Relaxed structures from a DFT study of atomic Al adsorbed on Al-terminated Ni2Al3(10-11)

They can include metastable forms and reference structures, such as a clean host or a free molecule. Learned potentials proposed many of the starting structures, and made any amorphous part.

A slab (Al61Ni30), relaxed in rev-vdW-DF2 with the first 50 atoms held:
91
Lattice="11.7163 0 0 -5.5533 10.3166 0 0 0 22.5" pbc="T T F"
Al 5.361 1.13 6
Al 1.908 3.193 6
Al -1.546 5.256 6
Al 6.716 7.32 6
Al 3.262 9.383 6
Al 2.685 0.572 6.107
Al 8.154 1.882 6.054
Al -0.769 2.635 6.107
Al 4.7 3.946 6.054
Al 7.493 4.698 6.107
Al 1.246 6.009 6.054
Al 4.039 6.762 6.107
Al -2.208 8.072 6.054
Al 0.585 8.825 6.107
Al 6.055 10.136 6.054
Ni 9.837 0.777 7.418
Ni 6.383 2.841 7.418
Ni 2.929 4.904 7.418
Ni -0.524 6.967 7.418
Ni -3.978 9.031 7.418
Ni 7.162 0.221 7.528
Ni 3.708 2.284 7.528
Ni 0.254 4.348 7.528
Ni -3.2 6.411 7.528
Ni 5.063 8.474 7.528
Al 2.598 0.427 8.839
Al -0.856 2.49 8.839
Al 7.407 4.553 8.839
Al 3.953 6.617 8.839
Al 0.499 8.68 8.839
Al 5.391 1.179 8.892
Al 8.184 1.932 8.946
Al 1.937 3.243 8.892
Al 4.73 3.995 8.946
Al -1.517 5.306 8.892
Al 1.276 6.059 8.946
Al 6.746 7.369 8.892
Al -2.178 8.122 8.946
Al 3.292 9.433 8.892
Al 6.085 10.185 8.946
Ni 7.074 0.074 10.257
Ni 3.62 2.138 10.257
Ni 0.166 4.201 10.257
Ni -3.287 6.264 10.257
Ni 4.975 8.328 10.257
Ni 0.945 1.582 10.366
Ni 9.207 3.645 10.366
Ni 5.753 5.708 10.366
Ni 2.299 7.771 10.366
Ni -1.155 9.835 10.366
Al 8.092 1.811 11.638
Al -2.24 7.983 11.638
Al 2.616 0.446 11.714
Al -0.847 2.516 11.714
Al 4.627 3.848 11.694
Al 7.412 4.565 11.702
Al 1.195 5.898 11.694
Al 3.981 6.665 11.746
Al 0.506 8.69 11.702
Al 6.004 10.051 11.659
Al 5.418 1.215 11.776
Al 1.96 3.281 11.786
Al -1.499 5.346 11.777
Al 6.791 7.41 11.752
Al 3.306 9.492 11.752
Ni 5.662 5.552 13.15
Ni 0.844 1.415 13.202
Ni 9.08 3.449 13.19
Ni 2.981 4.991 13.167
Ni 2.205 7.616 13.151
Ni -1.267 9.63 13.191
Ni 9.882 0.866 13.263
Ni 6.406 2.95 13.298
Ni -0.438 7.038 13.299
Ni -3.921 9.111 13.263
Al 7.94 1.555 14.396
Al 7.567 4.824 14.436
Al 6.616 7.347 14.436
Al -2.394 7.73 14.397
Al 0.661 8.95 14.436
Al 3.334 9.309 14.436
Al 2.711 0.618 14.477
Al 5.259 1.178 14.47
Al -0.742 2.681 14.477
Al 1.919 3.212 14.529
Al -1.456 5.189 14.471
Al 5.935 9.934 14.456
Al 4.622 3.87 14.641
Al 1.216 5.902 14.643
Al 3.988 6.678 14.644
Al 2.928 4.902 16.375

A slab (Al61Ni30), relaxed in rev-vdW-DF2 with the first 50 atoms held:
91
Lattice="11.7163 0 0 -5.5533 10.3166 0 0 0 22.5" pbc="T T F"
Al 5.361 1.13 6
Al 1.908 3.193 6
Al -1.546 5.256 6
Al 6.716 7.32 6
Al 3.262 9.383 6
Al 2.685 0.572 6.107
Al 8.154 1.882 6.054
Al -0.769 2.635 6.107
Al 4.7 3.946 6.054
Al 7.493 4.698 6.107
Al 1.246 6.009 6.054
Al 4.039 6.762 6.107
Al -2.208 8.072 6.054
Al 0.585 8.825 6.107
Al 6.055 10.136 6.054
Ni 9.837 0.777 7.418
Ni 6.383 2.841 7.418
Ni 2.929 4.904 7.418
Ni -0.524 6.967 7.418
Ni -3.978 9.031 7.418
Ni 7.162 0.221 7.528
Ni 3.708 2.284 7.528
Ni 0.254 4.348 7.528
Ni -3.2 6.411 7.528
Ni 5.063 8.474 7.528
Al 2.598 0.427 8.839
Al -0.856 2.49 8.839
Al 7.407 4.553 8.839
Al 3.953 6.617 8.839
Al 0.499 8.68 8.839
Al 5.391 1.179 8.892
Al 8.184 1.932 8.946
Al 1.937 3.243 8.892
Al 4.73 3.995 8.946
Al -1.517 5.306 8.892
Al 1.276 6.059 8.946
Al 6.746 7.369 8.892
Al -2.178 8.122 8.946
Al 3.292 9.433 8.892
Al 6.085 10.185 8.946
Ni 7.074 0.074 10.257
Ni 3.62 2.138 10.257
Ni 0.166 4.201 10.257
Ni -3.287 6.264 10.257
Ni 4.975 8.328 10.257
Ni 0.945 1.582 10.366
Ni 9.207 3.645 10.366
Ni 5.753 5.708 10.366
Ni 2.299 7.771 10.366
Ni -1.155 9.835 10.366
Al 8.102 1.795 11.641
Al 4.641 3.869 11.638
Al -2.249 7.986 11.638
Al 6.002 10.049 11.641
Al 2.607 0.438 11.697
Al 7.411 4.565 11.696
Al 1.184 5.907 11.691
Al 3.966 6.639 11.709
Al 0.512 8.703 11.709
Al 5.409 1.225 11.768
Al -0.824 2.544 11.757
Al 1.969 3.271 11.797
Al -1.511 5.351 11.795
Al 6.773 7.409 11.768
Al 3.313 9.473 11.766
Ni 0.834 1.389 13.157
Ni 9.089 3.456 13.158
Ni 2.983 5.008 13.23
Ni 5.66 5.525 13.188
Ni -0.456 7.063 13.229
Ni 2.193 7.593 13.207
Ni -1.273 9.666 13.189
Ni 9.885 0.856 13.273
Ni 6.415 2.931 13.264
Ni -3.913 9.101 13.264
Al 2.712 0.684 14.431
Al 7.993 1.643 14.423
Al 4.492 3.675 14.405
Al 7.575 4.779 14.43
Al -2.35 7.76 14.404
Al 5.919 9.883 14.423
Al 5.35 1.114 14.466
Al 1.822 3.231 14.533
Al -1.471 5.198 14.531
Al 4.075 6.8 14.474
Al 6.706 7.304 14.467
Al 0.598 8.877 14.474
Al 3.251 9.366 14.463
Al -0.785 2.612 14.597
Al 1.162 5.866 14.617
Al 0.191 4.243 16.416
